With r²SCAN, we obtain for Ir4Mg3Zr (Im-3m, no. 229) an electric field gradient asymmetry η at the iridium nucleus of 0.00, a size of the Ir NMR quadrupolar coupling C_Q of 226 MHz and a highest nuclear quadrupole resonance frequency of iridium of 113 MHz. Calculations on Ni5Pt6Ru (Immm, no. 71) with r²SCAN yield an electric field gradient asymmetry η at the ruthenium nucleus of 0.26. Calculations on Cu5Pt6W (Cmmm, no. 65) with r²SCAN yield an electric field gradient asymmetry η at the tungsten nucleus of 0.24. With r²SCAN+rVV10, we obtain for ordered Ba1.5Sr0.5Au (C2/m, no. 12) an electric field gradient asymmetry η at the strontium nucleus of 0.04.